{"formula": "Ti4CoCu3", "sg": "P4mm", "xc": "r2SCAN meta-GGA", "volume [Å³ per atom]": 13.8}